DFT results

## fluorinated rutile SnO2(110), with 4.7 terminal F and 4.7 bridging F per nm², etch step *SnF + HF(g) → *SnF-F + H (on 1 O) (HF splitting its H-F bond), simulation cell of 1.29 nm²
r²SCAN+rVV10 results
remark: sensitive to the slab's thickness
Sn-F distance at the transition state (a bond that the reaction forms): 2.09 Å
fluorine–hydrogen separation in the transition state for the bond that breaks: 1.13 Å
lower bound on the imaginary frequency of the transition state: 384 cm⁻¹